We ran GGA-PBE on SrBi2Te4 (R-3m) and found that its magnetic moment per atom is 0.00 μB/atom.
When Ca2CuZn2P3 (P63/mmc) is calculated with r²SCAN+rVV10, the magnetic moment per atom is 0.00 μB/atom.
When YFeCo (Imma) is calculated with GGA-PBEsol, the magnetic moment per atom is 0.91 μB/atom.
We ran r²SCAN on BaSrZr2O6 (Cmmm) and found that its magnetic moment per atom is 0.00 μB/atom.
We ran r²SCAN on TbFeO3 (R3c) (remark: 4f moments left out) and found that its magnetic moment per atom is 0.00 μB/atom.
When NiFe2VO6 (Pc) is calculated with r²SCAN, the magnetic moment per atom is 0.00 μB/atom.
We ran GGA-PBE on tetragonal BaO2 and found that its magnetic moment per atom is 0.00 μB/atom.
We ran HSE on Lu2BiOF7 (P1) and found that its magnetic moment per atom is 0.00 μB/atom.
When KLiUF8 (I-4) is calculated with HSE, the magnetic moment per atom is 0.00 μB/atom.
We ran r²SCAN on LaBiFe2O6 (Cm) and found that its magnetic moment per atom is 0.00 μB/atom.
We ran r²SCAN+rVV10 on BaYCuSe3 (Cmcm) and found that its magnetic moment per atom is 0.00 μB/atom.
We ran GGA-PBE on WOs3 (Pnma) and found that its magnetic moment per atom is 0.00 μB/atom.
We ran r²SCAN+rVV10 on Cs5NaSe3 (Amm2) and found that its magnetic moment per atom is 0.00 μB/atom.
When AgFeSe2 (Pc) is calculated with r²SCAN+rVV10, the magnetic moment per atom is 0.00 μB/atom.
We ran r²SCAN on Ca2MgN2 (I4/mmm) and found that its magnetic moment per atom is 0.00 μB/atom.
We ran r²SCAN on YRhGe3 (I4mm) and found that its magnetic moment per atom is 0.00 μB/atom.